DFT results

* ZrSrTeO6 (space group #149), pressurized to 9 GPa: HSE06+BSE binding energy of the lowest direct exciton 0.638 eV, reflectance at 589 nm 11.13 %, refractive index at 589 nm 2.002
* Al2InP3 (space group #12), pressurized to 1.5 GPa: r²SCAN volume 22 Å³/atom